- ordered Sr₀.₅Ca₀.₅AlSiO₄F (C2, monoclinic), -1.5% biaxial strain parallel to (010): GGA-PBEsol ε_s 10
- indium arsenate (Cmmm, orthorhombic): r²SCAN (remark: doubtful) ε_s 17
- ilmenite-type ZnGeO3 (R-3): GGA-PBEsol ε_s 15
- ordered NaBeSb₀.₅As₀.₅ (P3̄m1, trigonal), (2,2) superlattice: GGA-PBEsol (remark: doubtful) ε_s 14
- CaCdZnS₃ (Cm, monoclinic): r²SCAN ε_s 8
- GaAl₃BP₅ (R3m, rhombohedral), +1% biaxial strain parallel to (0001): r²SCAN (remark: doubtful) ε_s 10
- Rb₂AuI (Fm3̄m, cubic): GGA-PBEsol ε_s 8
- ordered Sn₀.₅Ge₀.₅C (Cmmm, orthorhombic): r²SCAN ε_s 12
- PbCd₃Se₃Te (Pmm2, orthorhombic), +3% biaxial (010) strain at constant perpendicular cell length: r²SCAN ε_s 12
- LiCuInAlTe₄ (I4̄, tetragonal), +3% strain along [110], no Poisson relaxation: r²SCAN ε_s 10
- K₂HfTeO₆ (Fm3̄m, cubic), +2.4% strain along [001], no Poisson relaxation: r²SCAN (remark: doubtful: two programs disagree under PBEsol) ε_s 19
- Ba₂Cu₂STe₂ (C2/m, monoclinic): GGA-PBEsol (remark: doubtful) ε_s 18
- NaLi₂BiBr₆ (R3̄, rhombohedral): GGA-PBEsol ε_s 10
- CaTi2O4-type magnesium aluminate: r²SCAN ε_s 14; vs experiment: MgAl2O4 (spinel, Fd-3m): static permittivity = 8.4 (single crystal, 298 K, at 1 MHz)
- GaPS2Se2 (C2), on the lattice of InPS2Se2: r2SCAN+D3(BJ) ε_s 8
- LaAgMoWO₈ (I4̄, tetragonal): GGA-PBEsol ε_s 13
- CaZn₂Ga₂N₄ (Cm, monoclinic): GGA-PBEsol (remark: doubtful) ε_s 21
- Sr₂ScSbO₆ (R3̄, rhombohedral): r²SCAN ε_s 21; vs experiment: Sr2ScSbO6 (tetragonal): static permittivity = 12.5 (at 1 MHz)
- CaCu₂SiS₄ (I4̄2m, tetragonal), under uniaxial strain of +1.6% in the [100] direction: r²SCAN ε_s 10
- MgCd3S4 (P3m1), -1.5% uniaxial strain along [0001]: r²SCAN ε_s 8
- Ba3Sc4O9 (R-3): r²SCAN (remark: doubtful: the cell's symmetry or starting geometry may have kept it from a lower structure) ε_s 26
- Ba₂LiAuO₄ (P4/mmm, tetragonal): GGA-PBEsol (remark: doubtful) ε_s 22
- KAuCl₂ (C2/m, monoclinic): GGA-PBEsol ε_s 4
- YAgOSe (R3̄m, rhombohedral): GGA-PBEsol (remark: doubtful) ε_s 15